DFT-PBEsol run on HfTa2TiSi4 (Pmmm) finished: maximum first-shell bond length around tantalum = 3.010 Å